First-principles data

Hf2IrMn in Fm-3m, No. 225, Va_{Mn}^{0} center, pure-element reservoirs, 32-atom supercell
functional: MACE-MPA-0 (machine-learned potential)
formation energy: 0.50 eV

TiNi2Cu in Pmmn, (100) surface, 8.3 Å film
functional: HSE12s
theoretical band gap: 0.00 eV

Ca3LaO12Ti4 in Pm, No. 6, N_{O} center (site 4 of 8), 1/24 substitution
functional: DFT-PBEsol
substitution energy: 3.13 eV

CaMgMo2O8 in P422, No. 89
functional: DFT-r2SCAN
remark: doubtful
hole mass (harmonic mean over directions): 1.837 m_e

SnGe2Se2Te in Cmc21, (110) surface, 11.4 Å film
functional: N12-SX
theoretical band gap: 1.41 eV

Cd7SeTe7Zn in Pmm2, No. 25
functional: DFT-r2SCAN
volume: 33.5 Å³ per atom

AgCaSr(110) slab in C2/m, No. 12, 4.0 Å slab
functional: DFT-HSE06
density of states within about 0.2 eV of the Fermi level: 0.759 states/eV per atom

GaKSe2(001) slab in C2/c, No. 15, 21.4 Å slab
functional: DFT-r2SCAN
electron affinity: 2.61 eV

BrClCs2F2 in I4mm, No. 107, Va_{Cs}^{0} center (site 1 of 2), pure-element reservoirs, 30-atom supercell
functional: DFT-r2SCAN
formation energy: 5.65 eV

AuC2Na(110) slab in P4/mmm, No. 123, 5.3 Å slab
functional: DFT-r2SCAN
electron affinity: 3.42 eV

AlNbTiW(110) slab in F-43m, No. 216, 4.5 Å slab
functional: DFT-HSE06
density of states within about 0.2 eV of the Fermi level: 0.600 states/eV per atom

AgInSrZn2(100) slab in Imm2, No. 44, 4.3 Å slab
functional: DFT-HSE06
work function: 3.38 eV

AgPS4Zn(100) slab in I-4, No. 82, 5.7 Å slab
functional: DFT-PBEsol
surface energy: 0.27 J/m²

AlAsGaSb(010) slab in Pmm2, No. 25, 18.8 Å slab
functional: DFT-r2SCAN
ionization energy: 4.91 eV

AgAlMg6(100) slab in I4/mmm, No. 139, 4.5 Å slab
functional: DFT-HSE06
remark: doubtful
work function: 3.72 eV

Mo2O11TaV in R3m, No. 160, freestanding sheet, 2-layer slab
functional: r²SCAN+rVV10
remark: doubtful
ionization energy: 9.11 eV